compound	symmetry	case	method	remark	result	measured
MgZnS₂	Pna2₁	(010) surface, MgZnS₂-terminated, with MgZnS₂, pattern: 1 of 2 that end so beneath, from the bulk band edges	HSE	-	ionisation energy 7.01 eV	-
MnPS₃	C2/m	(011) surface, terminated by a half layer of S, with a half layer of S, MnP, a half layer of S and 2 S beneath, from the bulk band edges	r2SCAN+rVV10	-	electron affinity χ 4.01 eV	-
Nb₃Cr₃N	Fd3̄m	Ir in dilute solid solution	r²SCAN	it replaces Cr; with a chemical potential of 0.0 eV for the replaced atom	dissolution energy from the elemental solute -1.52 eV	-
LiPrO₂	P2₁/c	missing Pr atom	r2SCAN with HSE06 band edges	further charges may be stable; 4f levels left out	E(-2/-3) - E_VBM 1.50 eV; E_CBM - E(-2/-3) 3.46 eV	-
TiSnO₄	Cm	H interstitial	r2SCAN with HSE06 band edges	further charges may be stable	ZPL energy for hole capture by the 0 charge state 3.17 eV; relaxation energy E_rel (hole capture, initial charge 0) 0.77 eV; average phonon energy for hole capture in charge state 0 78 meV; HR factor S, lower limit (h⁺ capture, charge state 0) 9.8; classical hole capture barrier (q = 0) 1.88 eV; PL peak position for radiative hole capture by the 0 charge state 2.41 eV	-
Zn₄TeSe₃	R3m	Li replacing Zn, Wyckoff position 3a (0, 0, 0.75)	DD-RSH-CAM	-	E(0/-1) - E_VBM 0.08 eV; E_CBM - E(0/-1) 1.92 eV	-
beta-Ga2O3	C2/m	F on O's site, site 4i at 0.16 0 0.61, in the growth that favours it most	r2SCAN with HSE06 band edges	-	E_f(q = +1, EF = E_VBM) -3.01 eV; E_f(q = 0, EF = E_VBM) 1.14 eV	-
AsSeBr	P2₁/m	-	r2SCAN+rVV10	-	electron affinity of the monolayer 4.62 eV; overall nucleus-to-nucleus thickness of the 2D sheet 3.66 Å; interlayer distance in the bulk crystal 6.36 Å; closest atomic contact between neighboring layers 3.71 Å	-
chalcopyrite BeGeAs₂	-	(110) surface, As-terminated, with BeGe beneath, from the bulk band edges	r²SCAN	-	electron affinity χ 4.26 eV	-
AuSbO3	C2/m	F on O's site, site 4i at 0.45 0 0.68, in equilibrium with the phases into which the crystal would decompose	r2SCAN with HSE06 band edges	further charges may be stable; The perfect crystal gains by a distortion that a defect or a carrier set off in another calculation, so it is probably unstable at 0 K, and these numbers are for the undistorted form	defect formation energy at mid-gap 1.32 eV	-
10H-ZnS	-	Al replacing Zn, Wyckoff position 2a (0, 0, 0.2)	r2SCAN with HSE06 band edges	-	E(+1/0) - E_VBM 3.34 eV; E_CBM - E(+1/0) 0.04 eV	ZnS (phase not stated): defect level below the conduction band = 0.074 eV (single crystal, for Al, shallow donor, thermal ionisation energy), defect level below the conduction band = 0.1 eV (for Al, donor, approximate)
SrLaZn₂Si₂	P3̄m1	(101̄0) surface, ZnSi-terminated, with SrLa beneath	r²SCAN	-	electron work function 4.57 eV	-
SrLaMgTaO6	Pc	Y on Sr's site	r2SCAN with HSE06 band edges	further charges may be stable	ZPL energy for hole capture by the 0 charge state 4.83 eV; relaxation energy E_rel (hole capture, initial charge 0) 1.07 eV; average phonon energy for hole capture in charge state 0 66 meV; HR factor S, lower limit (h⁺ capture, charge state 0) 16.3; classical hole capture barrier (q = 0) 3.29 eV; PL peak position for radiative hole capture by the 0 charge state 3.76 eV	-
SrZn₅	P6/mmm	(101̄1) surface, terminated by a half layer of Zn, with Zn and Zn beneath and, on the other side, terminated by a half layer of Zn, with SrZn₂ beneath	r²SCAN	-	mean E_surf 1.01 J/m²; mean surface stress (fxx + fyy)/2 (tension positive) 0.9 N/m	-
Ti₃W(PO₄)₆	R3	missing O atom, site 9b, x/a = 0.02, y/b = 0.82, z/c = 0.05	r2SCAN with HSE06 band edges	further charges may be stable	E(+2/+1) - E_VBM 2.68 eV; E_CBM - E(+2/+1) 1.25 eV	-
schafarzikite-type MnSb₂O₄	-	(210) surface, SbO₂-terminated, with SbO₂, O, Sb (out of SbO), O, Mn₂Sb₂, O, O, O (out of SbO), O, 2 O (out of SbO₂), Sb (out of SbO₂) and 2 Mn beneath, from the bulk band edges	r2SCAN+U	-	electron affinity χ 3.92 eV	-
4H-NbSe₂	P6̄m2	-	r2SCAN+rVV10	-	Nb–Se nearest-neighbor distance 2.60 Å	-
Mg₂HfO₄	C2/m	Nb replacing Hf	HSE	-	E(+1/0) - E_VBM 3.39 eV; E_CBM - E(+1/0) 2.10 eV; E(0/-1) - E_VBM 4.86 eV; E_CBM - E(0/-1) 0.63 eV	-
BaMn₃(P₂O₇)₂	P2₁/c	(100) surface, terminated by a half layer of MnO₂, with O beneath	r2SCAN+U	-	surface energy 0.89 J/m²	-
cubic Pb₂MgTeO₆	-	(110) surface, terminated by 2 O, with Pb₂MgTeO₂ beneath	r²SCAN	-	isotropic part of the surface stress tensor (positive for tension) 0.9 N/m	-
Ba₇Pd(BO₃)₆	R3̄	(112̄0) surface, terminated by a half layer of Ba₂O₂, with Ba beneath, from the bulk band edges	r²SCAN	-	electron affinity χ 1.89 eV	-
NiₓCu₁₋ₓNb₂O₆ (x = 0.75)	Pbcn	randomly mixed alloy	r2SCAN+U	-	mean absolute spin magnetic moment within Cu atomic spheres 0.71 Bohr magnetons; mean absolute spin magnetic moment within Ni atomic spheres 1.70 Bohr magnetons	-
Zn₄B₆O₁₃	I4̄3m	B interstitial	r2SCAN with HSE06 band edges	further charges may be stable	number of unpaired electrons in the +3 charge state 0.00; number of unpaired electrons in the +2 charge state 1; number of unpaired electrons in the +1 charge state 0.00; number of unpaired electrons in the 0 charge state 1	-
Y₂PdSi₃	Fmmm	(111) surface, terminated by 2 Si, with 2 Y beneath	r²SCAN	-	surface energy 1.22 J/m²	-
Mg₂CdTe₃	Cc	missing Cd atom	r2SCAN+rVV10 with HSE06 band edges	-	ZPL position for electron capture by a center of charge -1 1.35 eV; relaxation energy for electron capture in charge state -1 0.39 eV; mean energy of the phonons coupled to electron capture by a center of charge -1 20 meV; lower bound on the electron–phonon coupling strength (Huang–Rhys S) for electron capture at defect charge -1 19.7; classical nonradiative multiphonon (NMP) barrier for electron capture in charge state -1 0.58 eV; free-to-bound emission peak (radiative electron capture, initial q = -1) 0.96 eV	-
ζ-Mn2N	Pbcn	dilute O solute on N's site	r²SCAN	-	E_sol at the solubility limit 0.81 eV; volume change of the host lattice 3.9 Å³ per solute atom	-
CuAlBr₄	P4̄2c	Mg replacing Cu	r2SCAN+rVV10 with HSE06 band edges	-	number of unpaired electrons in the +1 charge state 0.00; number of unpaired electrons in the 0 charge state 1; number of unpaired electrons in the -1 charge state 0.00	-
double perovskite Ba₂ZnMoO₆	-	Mo-on-Zn antisite, growth conditions giving the lowest defect formation energy	r2SCAN with HSE06 band edges	-	E_f(q = +4, EF = E_VBM) -13.02 eV; E_f(q = +2, EF = E_VBM) -6.20 eV; E_f(q = +1, EF = E_VBM) -3.06 eV	-
CoSeO3·H2O	P21/c	-	r2SCAN+U+rVV10	-	exfoliation energy (E_exf) 16.1 meV/Å^2; exfoliation energy 27 meV/atom; monolayer E_vac − E_VBM 5.83 eV; electron affinity of the monolayer 2.27 eV	-
AgInS₂	R3̄m	missing Ag atom, growth conditions giving the lowest defect formation energy	r2SCAN with HSE06 band edges	-	E_f(q = +1, EF = E_VBM) 1.05 eV; E_f(q = 0, EF = E_VBM) 0.69 eV; E_f(q = -1, EF = E_VBM) 0.72 eV	-
Sr₂Au₄GaSi₃	P4̄m2	(001) surface, terminated by a half layer of Au, with Sr beneath	r²SCAN	-	electron work function 3.41 eV	-
Cu₂ZnSnSe₃S	P1	Al replacing Sn, growth conditions giving the lowest defect formation energy	r2SCAN with HSE06 band edges	-	defect formation energy at mid-gap 0.50 eV	-